First-principles data

PBEsol + Landauer transport run on Ru solute at the Cu Σ5(310)[001] STGB (fcc), Cu-site substitution, solute areal density 4.95 nm⁻² (remark: the same calculation in r2SCAN missed its lab check on pure metals' clean boundaries; what a magnetic solute adds depends strongly on the functional; the functionals differ on the solute's moment; may not be converged; its magnetic state is unsure) finished: spin-up RA product = 1.25 fΩ m², RA of the spin-down channel alone = 1.25 fΩ m²
PBEsol + Landauer transport run on Σ25 (430)[001] symmetric tilt grain boundary in CsCl-type RuAl (remark: the same calculation in r2SCAN missed its lab check on pure metals' clean boundaries; may depend on the cell's size; its magnetic state is unsure) finished: spin-up RA product = 1.62 fΩ m², RA of the spin-down channel alone = 1.62 fΩ m²
r2SCAN + Landauer transport run on Σ7 (21-30)[0001] symmetric tilt grain boundary in hcp Ti (remark: this method missed its lab check; a lower structure may exist; may depend on the cell's size) finished: spin-up RA product = 5.70 fΩ m², RA of the spin-down channel alone = 8.07 fΩ m²
r2SCAN + Landauer transport run on Co impurity at the hcp Ru (11-22)[1-100] symmetric tilt GB, Ru-site substitution, solute areal density 1.06 nm⁻² (remark: this method missed its lab check on pure metals' clean boundaries; what a magnetic solute adds depends strongly on the functional; the functionals differ on the solute's moment; may not be converged) finished: spin-up RA product = 0.877 fΩ m², RA of the spin-down channel alone = 0.809 fΩ m²
r2SCAN + Landauer transport run on the fcc Cu(111) / 1 atomic plane of hcp Ru(0001) / fcc Cu(111) junction, listed from the bottom up, coherent, strained by up to 6.5%, close-packed rows parallel, the two leads aligned (remark: this method missed its lab check on sharp joins of pure metals; an idealized interface; it has moments that may be an artifact) finished: spin-up RA product = 0.548 fΩ m², RA of the spin-down channel alone = 0.855 fΩ m²
LDA + Landauer transport run on CsCl-type NiAl(110) / about 10 Å of melt-quenched Ti2ON / CsCl-type NiAl(110) junction, minimum-energy sample out of 3 small ones, bottom layer first, close-packed directions ∥ (remark: the same calculation in r2SCAN missed its lab check on sharp joins of pure metals; a learned potential made the glass; its magnetic state is unsure) finished: spin-up RA product = 7.91 fΩ m², RA of the spin-down channel alone = 7.91 fΩ m²
LDA + Landauer transport run on Mn at the Σ11 [1-10] symmetric tilt grain boundary with (113) boundary plane in fcc Rh, Rh-site substitution, solute areal density 2.78 nm⁻² (remark: the same calculation in r2SCAN missed its lab check on pure metals' clean boundaries; what a magnetic solute adds depends strongly on the functional; may not be converged) finished: spin-up RA product = 0.447 fΩ m², RA of the spin-down channel alone = 0.614 fΩ m²
PBEsol + Landauer transport run on Co at the Σ11 (113)[1-10] symmetric tilt grain boundary in fcc Ir, substituting for Ir, 8.16 solute atoms per nm² (remark: the same calculation in r2SCAN missed its lab check on pure metals' clean boundaries; what a magnetic solute adds depends strongly on the functional; may not be converged) finished: spin-up RA product = 0.874 fΩ m², RA of the spin-down channel alone = 0.754 fΩ m²
r2SCAN + Landauer transport run on substitutional Mn on Al sites at the Σ3 (112)[1-10] STGB in CsCl-structured NiAl, 4.98 solutes per nm² of boundary (remark: this method missed its lab check on pure metals' clean boundaries; what a magnetic solute adds depends strongly on the functional; may not be converged) finished: spin-up RA product = 0.594 fΩ m², RA of the spin-down channel alone = 1.27 fΩ m²
PBEsol + Landauer transport run on Mn at the Σ3 (111)[1-10] symmetric tilt grain boundary in bcc Mo, Mo-site substitution, solute areal density 1.45 nm⁻² (remark: the same calculation in r2SCAN missed its lab check on pure metals' clean boundaries; what a magnetic solute adds depends strongly on the functional; the functionals differ on the solute's moment; may not be converged; its magnetic state is unsure) finished: spin-up RA product = 1.54 fΩ m², RA of the spin-down channel alone = 1.54 fΩ m²
LDA + Landauer transport run on Mn substituting for Cu at the (101)[010] symmetric tilt grain boundary in θ-CuAl2, 4.34 solute atoms per nm² (remark: the same calculation in r2SCAN missed its lab check on pure metals' clean boundaries; a lower structure of the clean boundary exists; the solute hardly binds there; the solute's site lies off the boundary plane; the functionals differ widely on the added resistance; what a magnetic solute adds depends strongly on the functional; the functionals differ on the solute's moment; may not be converged) finished: spin-up RA product = 2.32 fΩ m², RA of the spin-down channel alone = 3.11 fΩ m²
r2SCAN + Landauer transport run on Σ5 (310)[001] symmetric tilt grain boundary of Cu3Au-type Al3Sc with substitutional Mn on Sc sites, 1.89 solutes per nm² of boundary (remark: this method missed its lab check on pure metals' clean boundaries; what a magnetic solute adds depends strongly on the functional; may not be converged) finished: spin-up RA product = 4.72 fΩ m², RA of the spin-down channel alone = 3.87 fΩ m²
PBEsol + Landauer transport run on Mn substituting for Co at the Σ11 (113)[1-10] symmetric tilt grain boundary in fluorite CoSi2, 1.07 solutes per nm² of boundary (remark: the same calculation in r2SCAN missed its lab check on pure metals' clean boundaries; the functionals differ widely on the added resistance; what a magnetic solute adds depends strongly on the functional; the functionals differ on the solute's moment; may not be converged) finished: spin-up RA product = 3.78 fΩ m², RA of the spin-down channel alone = 3.78 fΩ m²
PBEsol + Landauer transport run on Σ9 (114)[1-10] symmetric tilt grain boundary in rock-salt HfN (remark: the same calculation in r2SCAN missed its lab check on pure metals' clean boundaries; its magnetic state is unsure) finished: spin-up RA product = 4.44 fΩ m², RA of the spin-down channel alone = 4.43 fΩ m²
r2SCAN + Landauer transport run on the Σ5 (210) twin boundary in B20 CoSi (remark: this method missed its lab check on pure metals' clean boundaries; sensitive to the cell, as the crystal has few channels; may not be converged) finished: spin-up RA product = 86.3 fΩ m², RA of the spin-down channel alone = 117 fΩ m²
PBEsol + Landauer transport run on Σ9 (114)[1-10] symmetric tilt grain boundary in rock-salt ZrN (remark: the same calculation in r2SCAN missed its lab check on pure metals' clean boundaries; its magnetic state is unsure) finished: spin-up RA product = 5.01 fΩ m², RA of the spin-down channel alone = 5.14 fΩ m²
r2SCAN + Landauer transport run on the Al-terminated θ-CuAl2(110) / 4 atomic planes of hcp Ti(0001) / Al-terminated θ-CuAl2(110) junction, listed from the bottom up, matched at 1:3:1 surface cells, strained by up to 3.7%, close-packed rows parallel (remark: this method missed its lab check on sharp joins of pure metals; an idealized interface; may not be converged) finished: spin-up RA product = 13.4 fΩ m², RA of the spin-down channel alone = 11.3 fΩ m²
r2SCAN + Landauer transport run on fcc-Rh(111)/B20-CoSi(001) interface, bottom-to-top order, 15:5 surface-cell match, maximum strain 1.6%, 3° twist between close-packed rows of successive crystals (remark: this method missed its lab check on sharp joins of pure metals; an idealized interface; sensitive to the cell, as the crystal has few channels) finished: spin-up RA product = 35.8 fΩ m², RA of the spin-down channel alone = 58.0 fΩ m²
r2SCAN + Landauer transport run on the B20 CoSi(001) / 7 atomic planes of N-terminated rock-salt TaN(111) / B20 CoSi(001) junction, listed from the bottom up, matched at 5:12:5 surface cells, strained by up to 2.7%, each crystal's close-packed rows turned from the last one's by 7° then 7° (remark: this method missed its lab check on sharp joins of pure metals; an idealized interface; a layer is distorted or partly rebuilt; may not be converged; sensitive to the cell, as the crystal has few channels; a lower structure may exist) finished: spin-up RA product = 201 fΩ m², RA of the spin-down channel alone = 548 fΩ m²
r2SCAN + Landauer transport run on the fcc Cu(001) / Ru-terminated CsCl-type RuAl(001) junction, listed from the bottom up, matched at 13:10 surface cells, strained by up to 1.7%, each crystal's close-packed rows turned from the last one's by 15° (remark: this method missed its lab check on sharp joins of pure metals; an idealized interface; a layer is distorted or partly rebuilt; a lower structure may exist) finished: spin-up RA product = 2.84 fΩ m², RA of the spin-down channel alone = 3.02 fΩ m²